First-principles data

crystal, symmetry, system, method, remark, result, experimental value
GaGeS3, "P-31m, No. 162", -, vdW-DF3-opt2, -, hole mass (harmonic mean over directions) 0.989 m_e, -
Ruddlesden-Popper Ba2ZrO4, I4/mmm, +1.5% shear strain between [001] and [100], GGA-PBEsol, doubtful, hole mass (harmonic mean over directions) 1.517 m_e, -
Hg3SbI3, "Pm, No. 6", -, WC, -, hole mass (harmonic mean over directions) 0.068 m_e, -
NbGaSr2O6, "I4/m, No. 87", -, mBJ, doubtful, hole mass (harmonic mean over directions) 1.592 m_e, -
15R-ZnS, -, "(0001) in-plane biaxial strain of +4.5%, no out-of-plane cell relaxation", GGA-PBEsol, -, "hole mass (harmonic mean over directions) 0.371 m_e; energy relative to the unstrained cell 39.88 meV/atom; mean in-plane stress, positive in tension 6.917 GPa", unstrained ZnS (phase not stated): hole mass = 0.57 m_e (weighted average)
C6H9N5Pd, "P-1, No. 2", under 4 GPa, r²SCAN+D3(BJ), doubtful, hole mass (harmonic mean over directions) 2.493 m_e, -
C12H16CdN2S8, C2/m, +0.8% biaxial strain in the (010) plane, LDA, doubtful, hole mass (harmonic mean over directions) 2.909 m_e, -
ScHI2, R3m, -, LDA+U, -, hole mass (harmonic mean over directions) 1.151 m_e, -